First-principles data

Compound & Space group & Theory & Result \\
\hline
Gd6IrCl11 & C2/m & r²SCAN+rVV10 & Vzz at the Ir nucleus 107 ×10²¹ V/m²; EFG asymmetry (Ir) 0.07; Ir quadrupolar coupling magnitude 2114 MHz; frequency of the uppermost Ir NQR line 1058 MHz \\
Ta2CrCo3 & R-3m & r²SCAN + SOC & magnetocrystalline anisotropy constant -4.68 MJ/m³; anisotropy energy E_ani -0.57 meV per magnetic atom \\